Calculated properties

crystal  space group  case  theory  remark  result
indium zinc oxide (amorphous, 1 In per 2 Zn)  -  O atom (neighbours Zn at 1.92 Å (which has 4 O), Zn at 1.94 Å (3 O), Zn at 2.05 Å (4 O), In at 2.14 Å (6 O); 2.52 Å from the defect) at an O vacancy (charge 0; the missing O was bonded to 2 In and 2 Zn; nearest metals Zn at 1.7 Å, In at 1.8 Å, In at 2.1 Å, Zn at 2.9 Å and Zn at 3.5 Å), spectrum broadened by 1 eV, photon energies calibrated using the experimental ZnO peak  LAK with a full core hole on r²SCAN geometries  such values missed their lab check; a learned potential made the glass; it may ionize in a larger cell  onset of the O K-edge absorption (where the cross-section reaches 0.25 Mb) 531.86 eV; centroid of the O K-edge absorption (over 528 to 548 eV) 538.77 eV; peak energy of the O K-edge absorption (1st of 4 peaks) 533.9 eV; peak energy of the O K-edge absorption (2nd of 4 peaks) 537.0 eV; peak energy of the O K-edge absorption (3rd of 4 peaks) 539.2 eV; peak energy of the O K-edge absorption (4th of 4 peaks) 546.3 eV
InGaZnO4 in the amorphous state  -  O atom (bonded to 3 In; 2.84 Å from the defect) at interstitial H (charge -1; as H on metal; nearest metals In at 1.8 Å, In at 2.2 Å, Zn at 2.4 Å, Ga at 3.1 Å and Ga at 3.3 Å)  HSE06 on r²SCAN geometries  such values missed their lab check; a learned potential made the glass; usually not the lowest form at this charge; includes a lasting rearrangement of the glass  quadrupole coupling C_Q of ¹⁷O 4.34 MHz
indium gallium oxide (amorphous, 1 In per 5 Ga)  -  Ga atom (bonded to 4 O at 1.81 to 1.91 Å), sample 8, generated by quenching, no defect introduced  HSE06 on r²SCAN geometries  such values missed their lab check; a learned potential made the glass  quadrupole coupling C_Q of ⁷¹Ga -16.0 MHz
Si(100)-(2×1) surface with all dimers doubly occupied by Cl (one per dimer atom)  -  one impact of a neutral 50 eV Ar atom, incident at 55° from the normal, on a line that passes 0.91 Å from Cl 1.9 Å above the top and 1.65 Å from Si 1.2 Å below the top, slab at 0 K, depths below the host's highest atom, negative above it  r²SCAN molecular dynamics  one trajectory, not a mean  depth of the projectile (at 0.8 fs) -5.57 Å; depth of the projectile (at 5 fs) -5.20 Å; depth of the projectile (at 9.2 fs) -4.83 Å; depth of the projectile (at 13.4 fs) -4.45 Å; depth of the projectile (at 17.6 fs) -4.08 Å; depth of the projectile (at 21.7 fs) -3.71 Å
gallium zinc oxide (amorphous, 1 Ga per 2 Zn)  -  Zn atom (neighbours O at 1.96, 2.03, 2.09, 2.19 and 2.42 Å; nearest metal Zn at 2.79 Å), sample 7, generated by quenching, no defect introduced  DFT-r2SCAN  not checked against measurements; a learned potential made the glass  initial-state Zn 1s binding-energy shift (relative to its element's mean in the defect-free film) 0.20 eV
Al replacing Si at the N-terminated wurtzite AlN(000-1)/C54 TiSi2(001) coincidence interface  -  on Si site 2.9 Å from the interface plane, solute coverage 1 atom/0.79 nm², coincidence of 4:9 surface cells, twist angle 0.1°, in-plane strain in AlN of 2.5% and 1.9%, axes ordered a < b < c  DFT-r2SCAN  not checked against measurements; an idealized interface, with no sites tried inside the AlN  segregation energy from a substitutional site in bulk TiSi2 (negative if bound) -0.88 eV
amorphous In-Ga-Zn oxide (In:Ga:Zn = 2:1:3)  -  O atom (bonded to 1 In and 3 Zn; to 4 Zn without the defect; 3.55 Å from the defect) at an O vacancy (charge +2; the missing O was bonded to 1 Ga and 2 Zn; nearest metals Zn at 2.0 Å, Ga at 2.4 Å, Zn at 2.7 Å, Zn at 2.8 Å and Ga at 3.3 Å)  LAK on r²SCAN geometries  such values missed their lab check; a learned potential made the glass; includes a lasting rearrangement of the glass  quadrupole coupling C_Q of ¹⁷O 2.99 MHz
substitutional W at the Si site 5.1 Å below the Si/Ti-terminated Ti5Si3(0001) surface  -  -  RPBE on rescaled rev-vdW-DF2 geometries  the same calculation in rev-vdW-DF2 missed its lab check on pure metals; run without spin, though it may be magnetic  substitution energy (W taken from solid W, Si returned to solid Si) 3.13 eV
Si4O5N2 in the amorphous state  -  reaction Si-O + HCl → Si-Cl + H-O of one molecule with one Si-O bond, at one 1.64 Å bond selected for low transition-state and product energies, attacked Si coordinated by 3 O and 1 N, leaving O by 2 Si, Si–O–Si angle 94°  r²SCAN on r²SCAN+rVV10 geometries  not checked against measurements; a learned potential made the glass  energy of the molecule beside the bond before it reacts (relative to the free gas and the empty glass) -0.20 eV
clean (110) face of GaAs  -  reaction AsH3(g) → AsH2* + H* (dissociative adsorption; AsH2 goes to the Ga atom and H to the Sb atom) at two bonded surface atoms (bare Ga and bare Sb), 1.35 nm² supercell  r²SCAN+rVV10  not checked against measurements  adsorption energy before reaction (negative if bound) -0.67 eV; reaction energy (from the separated reactants to the product) -0.10 eV; reaction energy (from the separated reactants to the product, at the best site found) -0.61 eV
monoclinic zirconia  P21/c, no. 14  barium incorporated on the zirconium sublattice, net spin moment: 2 μB for charge +2, 1 μB for charge +1  HISS  the same atoms are lower as another defect  mass-weighted displacement ΔQ between the charge states (+2/+1) 2.93 amu^½ Å; largest displacement of an atom between the charge states (+2/+1) 0.20 Å
monoclinic hafnium oxide  -  silicon incorporated on the hafnium sublattice paired with titanium incorporated on the hafnium sublattice, charge -1, spin 1/2, about C1 symmetry, nucleus: Ti with 7 O at 2.01 to 2.33 Å and 1 Si at 2.83 Å, part of the defect and with the most spin  PBEsol on HSE06 geometries  not checked against measurements  quadrupole coupling eQVzz/h of ⁴⁷Ti -42.9 MHz
aluminum nitride (AlN)  P63mc, no. 186  C substituting for Al at an a-type threading edge dislocation (TED), Burgers vector 1/3⟨11-20⟩, line along [0001], glide plane (1-100), core structure: 4 ring, one defect per 10.0 Å of line  HSE06 on r²SCAN geometries  not checked against measurements  most stable charge state (at the core, Fermi level at mid-gap) 1 e; most stable charge state (in the bulk, Fermi level at mid-gap) 1 e; transition level above the bulk valence band (+1/0, at the core) 3.54 eV; transition level above the bulk valence band (+1/0, in the bulk) 3.95 eV; transition level above the bulk valence band (0/-1, in the bulk) 3.99 eV
migration of bismuth in the plane of the coincidence interface between Cu(111) and the N-terminated (111) face of TiN  -  4:3 coincidence cell, rotation angle 30°, TiN strained by -2.4% and -2.4%  DFT-PBEsol  the same calculation in r2SCAN missed its lab check; an idealized interface  energy of the substitutional Bi above the most stable state of Bi there 0.21 eV; energy of the pair of substitutional Bi and a vacancy on Cu sites above the most stable state of Bi there 0.00 eV
Sn(NMe2)4 adsorbed on hydroxylated wurtzite ZnO(10-10), with 3.0 terminal OH, 3.0 bridging OH and 3.0 H2O per nm²  -  coverage 0.75 per nm², reacted: SnC8H25N4 (with H from the surface, on O)  HSE06-D3//r²SCAN+rVV10  not checked against measurements; other products may be lower  reactive adsorption energy from the gas (negative if exothermic) -1.41 eV
(-111) HfF4 surface  -  reaction Hf* + 4 F* + 4 H2(g) → Hf vacancy + HfH4(g) + 4 HF(g) at a top Hf atom (originally bonded to 6 F), 1.78 nm² supercell  rev-vdW-DF2//r²SCAN+rVV10  r2SCAN+rVV10 missed its lab check on which materials etch  overall reaction energy per atom removed 11.76 eV